DFT results

crystal; system; method; remark; k_B T² d ln k_des/dT for molecular desorption at 250 °C [eV]; base-10 logarithm of the rate constant for desorption of the intact molecule in s⁻¹ at 150 °C; base-10 logarithm of the rate constant for desorption of the intact molecule in s⁻¹ at 250 °C; base-10 logarithm of the rate constant for desorption of the intact molecule in s⁻¹ at 350 °C
a-SiO2 with an OH site density of 4.1 sites/nm²; "TiCl4 adsorbed on a full inhibitor layer of bis(dimethylamino)dimethylsilane (bound by SiMe2(NMe2)2 + H* → SiC4H12N* + C2H7N; 2.1 per nm²), less one molecule per cell,, surface cell area 1.45 nm²"; transition-state theory on optB88-vdW//r2SCAN+rVV10; "not checked against measurements; one patch of a glass that a learned potential made; the reference layer relaxed to a lower form; the slab has a lower form; with estimated vibrations"; 0.52; 10.8; 12.0; 12.8